Computed values

rocksalt NZr [No. 225]
functional: rSCAN
density of states within about 0.4 eV of the Fermi energy: 0.305 states/eV per atom

BaCd2Sb2 [P-3m1], (10-11) surface, 11.0 Å film
functional: GGA-PBEsol
specific surface energy: 0.33 J m⁻²